First-principles data

[DFT-PBEsol] ZrCrPt6 (space group P4/mmm), on the lattice of VCrPt6: density of states N(E) averaged over approximately E_F ± 0.2 eV = 0.922 states/eV per atom, spin polarization near the Fermi level = 57.82 %, max. atomic spin moment m_s = 2.806 μ_B, E_MCA/V (easy axis positive) = 0.118 MJ/m³, orbital magnetic moment of the most magnetic element = 0.126 μ_B